Simulation summary

- reaction Ir(EtCp)(chd)* + O* → Ir(cyclo[C(CH2CH2)CHCHCHCH])(chd)* + OH* on Ir(100), chd: 1,3-cyclohexadiene: harmonic transition-state theory on optB88-vdW//rev-vdW-DF2 (remark: the same calculation in rev-vdW-DF2 missed its lab check on barriers; an adsorbed state has a lower form, perhaps behind a barrier) log10 of the forward rate constant in s⁻¹ (200 °C, per site at unit coverages) -0.2, log10 of the forward rate constant in s⁻¹ (300 °C, per site at unit coverages) 2.0, log10 of the forward rate constant in s⁻¹ (400 °C, per site at unit coverages) 3.5
- splitting of CHCCO* into co-products CHC* and CO* on the (100) face of rhodium: harmonic transition-state theory on rev-vdW-DF2 (remark: this method missed its lab check on barriers) log10 of the forward rate constant in s⁻¹ (200 °C) 9.2, log10 of the forward rate constant in s⁻¹ (300 °C) 10.0, log10 of the forward rate constant in s⁻¹ (400 °C) 10.5, log10 of the backward rate constant in s⁻¹ (300 °C, per site at unit coverages) 0.5
- the reaction Ru(cod)(CO)3* → Ru(cyclo[CCH2CH2CHCHCH2CH2CH])(CO)3* + H* on Ru(0001) precovered with 7.5 NH per nm², 1.59 nm² cell, cod: 1,5-cyclooctadiene: harmonic transition-state theory on rev-vdW-DF2 (remark: this method missed its lab check on clean surfaces' barriers; it may split as it lands; the layer has a lower arrangement that the search missed; the barrier may be too high, as the path starts above the reactants' lowest state; the saddle has no imaginary mode on a rigid slab; may be too fast, as any rise to the separated fragments isn't counted) log10 of the forward rate constant in s⁻¹ (200 °C) 3.4, log10 of the forward rate constant in s⁻¹ (300 °C) 5.1, log10 of the forward rate constant in s⁻¹ (400 °C) 6.2
- reaction MoO2(acac)2* → MoO2(acac)* + acac* on Mo(321) precovered with 5.4 CH3 per nm², 1.67 nm² cell, acac: acetylacetonate: harmonic transition-state theory on RPBE//rev-vdW-DF2 (remark: the layer rearranges into a higher form than its reference, and a lower one may exist; the barrier may be far too high, as the path may not begin at the reactant's lowest pose; the search may have missed a lower arrangement of the layer; DFT didn't follow the whole path; may be too fast, as any rise to the separated fragments isn't counted) log10 of the forward rate constant in s⁻¹ (200 °C) 1.4, log10 of the forward rate constant in s⁻¹ (300 °C) 3.5, log10 of the forward rate constant in s⁻¹ (400 °C) 4.9
- *AlH$_{2}$I → *AlH$_{2}$ + *I on NiAl(100) (Al-terminated): harmonic transition-state theory on r²SCAN+rVV10//rev-vdW-DF2 (remark: the same calculation in rev-vdW-DF2 missed its lab check on barriers) log10 of the forward rate constant in s⁻¹ (200 °C) 11.1, log10 of the forward rate constant in s⁻¹ (300 °C) 11.3, log10 of the forward rate constant in s⁻¹ (400 °C) 11.5, log10 of the backward rate constant in s⁻¹ (300 °C, per site at unit coverages) 8.0, log10 of the reaction probability per collision from the gas (300 °C) 0.0